{"compound": "Si-I", "system": "gold–aluminum complex (Au_Si–Al_Si), charge 0, spin 1, about C3v symmetry, nucleus: Si with 3 Si at 2.34 to 2.36 Å and 1 Au at 2.42 Å, 2.42 Å from the atom with the most spin, mean of 3 alike", "method": "DD-PBE0 on HSE06 geometries", "remark": "the ground state is unsure; the isotropic part lacks core polarization", "²⁹Si isotropic hyperfine coupling constant [MHz]": -29.2, "anisotropic ²⁹Si hyperfine constant b (A∥ = a + 2b) [MHz]": -13.1}
{"compound": "zinc-blende SiGe", "system": "vacancy–tin complex (V_Si–Sn_Ge), an ordered alloy, charge +1, spin 1/2, about Cs symmetry, nucleus: Si with 3 Ge at 2.39 to 2.44 Å and 1 Sn at 2.68 Å, 5.86 Å from the atom with the most spin", "method": "DD-PBE0 on HSE06 geometries", "remark": "sensitive to the k-mesh; the isotropic part lacks core polarization", "²⁹Si isotropic hyperfine coupling constant [MHz]": -44.5, "anisotropic ²⁹Si hyperfine constant b (A∥ = a + 2b) [MHz]": -8.08}
{"compound": "4H-SiC", "space_group": "P63mc", "system": "Be on Si's site, 4H polytype, charge 0, spin 1, on the hexagonal site of Si, about Cs symmetry, nucleus: Si with 4 C at 1.87 to 1.90 Å, 1.87 Å from the atom with the most spin, mean of 2 alike, the lower in isotropic coupling's size of 2 such", "method": "DD-PBE0 on HSE06 geometries", "remark": "the isotropic part lacks core polarization", "²⁹Si isotropic hyperfine coupling constant [MHz]": 8.70, "anisotropic ²⁹Si hyperfine constant b (A∥ = a + 2b) [MHz]": -0.86}
{"compound": "β-Si3N4", "space_group": "P63/m, no. 176", "system": "titanium–carbon complex (Ti_Si–C_Si), charge +1, spin 1/2, about C1 symmetry, nucleus: Si with 4 N at 1.72 to 1.73 Å, 1.72 Å from the atom with the most spin, the lower in isotropic coupling's size of 2 such", "method": "PBEsol on HSE06 geometries", "remark": "the isotropic part lacks core polarization", "²⁹Si isotropic hyperfine coupling constant [MHz]": 23.6, "anisotropic ²⁹Si hyperfine constant b (A∥ = a + 2b) [MHz]": 0.76}
{"compound": "low quartz (SiO2)", "system": "zirconium–carbon complex (Zr_Si–C_Si), charge -1, spin 1/2, about C1 symmetry, nucleus: Si with 4 O at 1.61 to 1.63 Å, 2.57 Å from the atom with the most spin", "method": "DD-PBE0 on HSE06 geometries", "remark": "a lower, rearranged state exists; the isotropic part lacks core polarization", "²⁹Si isotropic hyperfine coupling constant [MHz]": -6.41, "anisotropic ²⁹Si hyperfine constant b (A∥ = a + 2b) [MHz]": -1.33}
{"compound": "Si2N2O", "space_group": "Cmc21", "system": "Al on Si's site next to Al on Si's site, charge -1, spin 1/2, about C1 symmetry, nucleus: Si with 1 O at 1.63 Å and 3 N at 1.71 to 1.73 Å, 4.33 Å from the atom with the most spin", "method": "DD-PBE0 on HSE06 geometries", "remark": "the isotropic part lacks core polarization", "²⁹Si isotropic hyperfine coupling constant [MHz]": -4.20, "anisotropic ²⁹Si hyperfine constant b (A∥ = a + 2b) [MHz]": -0.62}